Simulation summary

formula, space group, system, method, remark, result
ZrCd (101) surface, No. 129, 8.7 Å film, HISS, doubtful: it includes the strain energy of another functional's geometry, surface energy 1.48 J m⁻²
Y₁₁ScPd₂Ni₂, No. 1, middle pair, r2SCAN, -, E(pair) − E(isolated defects) -0.087 eV